First-principles data

RPBE ΔSCF on r2SCAN+rVV10 geometries run on Co(0001) (clean surface), surface Co atom (bonded to 9 Co, and to 2 C of the adsorbate; 0.2 Å above the adsorbate-free surface's top heavy atom) beside reacted AlEt3 (split into C4H10Al (on Co) and C2H5 (on Co)), adsorbed at a surface density of 1.19 × 10¹⁴ per cm² (remark: its lab check passed, but had no case like this; other products may be lower; about the mean of a spin-split line) finished: Co 2p3/2 binding energy shift relative to the substrate peak = -0.12 eV